HSE06 with spin–orbit coupling predicts that n-type conduction in ZrMo₂O₈ (space group C2/c) has a Seebeck coefficient at 900 K (doping 1e+18 per cm³) of -749 μV/K, a Seebeck coefficient at 900 K (doping 1e+19 per cm³) of -551 μV/K, a Seebeck coefficient at 900 K (doping 1e+20 per cm³) of -355 μV/K and a Seebeck coefficient at 900 K (doping 1e+21 per cm³) of -173 μV/K.

DFT-r2SCAN gives InNbS2 (space group P-6m2) a plasma energy of 3.1 eV, a root mean square Fermi speed of 0.43 ×10⁶ m/s, a coupling weighted logarithmic mean phonon energy of 9.7 meV, a coupling weighted root mean square phonon energy of 20 meV, a lambda times mean square phonon energy of 290 meV² and a phonon energy below which half of lambda lies of 10 meV.

r2SCAN with spin–orbit coupling gives Ba2ZrS4 (space group I4/mmm) (remark: The undoped crystal's own electrons and holes change the coefficient by 10 μV/K or more up to 10¹⁹ per cm³ at 900 K, and the second set's often at heavier doping and lower temperature too. Those values, of which some even have their sign reversed, hang on the gap, and on giving electrons and holes the same relaxation time. r2SCAN usually makes a gap too narrow. HSE06 gives these bands a gap of 1.35 eV) a undoped conductivity over relaxation time (a, 600 K) of 0.0031 ×10¹⁸ per Ω m s, a undoped conductivity over relaxation time (a, 900 K) of 0.10 ×10¹⁸ per Ω m s, a undoped conductivity over relaxation time (c, 600 K) of 0.00074 ×10¹⁸ per Ω m s and a undoped conductivity over relaxation time (c, 900 K) of 0.018 ×10¹⁸ per Ω m s.

DFT-r2SCAN predicts that MgAgAs-type HfNiSn (at a temperature of 600 K) has a frequency below which heat is carried (50%) of 69 cm-1 and a frequency below which heat is carried (90%) of 149 cm-1.